First-principles data

According to r2SCAN, BiSc3S6 (Pnma) has a bulk modulus B0 of 61 GPa.

At the LDA level, ordered Hf0.5Zr0.5 (P-6m2) shows a bulk modulus B0 of 112 GPa.